When an unsupported Ø 0.76 nm nanowire with [100] axial orientation, made of Cu3Al (Pmmn) (a shorter than b, 16 atoms per repeat, as Al4Cu12) is calculated with PBEsol on rescaled r²SCAN geometries, the density of states at the Fermi level is 0.237 states/(eV atom). We ran PBEsol on rescaled r²SCAN geometries on an unsupported 1.19-nm-thick nanosheet with (110) faces, made of ZrSi2 (Cmcm) (20-layer slab, Si-terminated on both sides, outermost Si–Si interlayer spacing 0.37 Å before relaxation) and found that its density of states at the Fermi level is 0.291 states/(eV atom). When an unsupported Ø 0.43 nm nanowire with [0001] axial orientation, made of WC (P-6m2) (W2C2 per period, 4 atoms in total) is calculated with PBEsol on rescaled r²SCAN geometries (remark: partly reconstructed from the ideal cut; a lower magnetic state may have been missed; another spin state competes), the density of states at the Fermi level is 0.697 states/(eV atom). We ran PBEsol on a random distribution of V on the Si sublattice of V3Si (Pm-3n) (c = 6.2/100 per lattice site, or 25% relative to Si sites only) and found that its density of states at the Fermi level is 1.3 states/(eV atom). We ran LDA on PBEsol geometries on randomly distributed B interstitials in Al3Sc (Pm-3m) (2.9 defects per 100 lattice sites) and found that its density of states at the Fermi level is 0.34 states/(eV atom). We ran PBEsol + non-self-consistent spin-orbit coupling on rescaled r²SCAN geometries on an unsupported 2.35-nm-thick nanosheet with (112) faces, made of Al3Hf (I4/mmm) (D0₂₂ structure, 10 atomic layers) and found that its density of states at the Fermi level is 0.404 states/(eV atom). When randomly distributed Ge_Ta substitutional defects in Ta (Im-3m) (12.0 defects per 100 lattice sites) is calculated with PBEsol, the density of states at the Fermi level is 0.94 states/(eV atom). When a free-standing 0.44 nm diameter [110] nanowire of Mo3Al (Pm-3n) (7 atoms per repeat, as Al2Mo5) is calculated with PBEsol on rescaled r²SCAN geometries (remark: functionals differ widely on its moments), the density of states at the Fermi level is 0.773 states/(eV atom). We ran LDA on PBEsol geometries on non-crystalline Ru45Al30N25 (melt-quench model) (remark: its elements have begun to separate, so it may depend on the cell's size; not fully relaxed; a learned potential made the glass) and found that its N(E_F) is 0.56 states/(eV atom). When a free-standing 3.09 nm thick (010) film of TiSi2 (Fddd) (with a the shortest axis and c the longest, 45 atomic layers, both faces Si-terminated and cut 0.72 Å above the next Ti layer) is calculated with PBEsol on rescaled r²SCAN geometries, the density of states at the Fermi level is 0.421 states/(eV atom). When an unsupported 0.67-nm-thick nanosheet with (0001) faces, made of Re (P6_3/mmc) (3-atomic-layer-thick film) is calculated with RPBE on rescaled r²SCAN geometries, the density of states at the Fermi level is 1.38 states/(eV atom). We ran PBEsol on amorphous Co2Si (melt-quenched, begun with parallel moments) (remark: a learned potential made the glass) and found that its N(E_F) is 0.97 states/(eV atom) and its energy above the Pnma crystal is 0.184 eV/atom.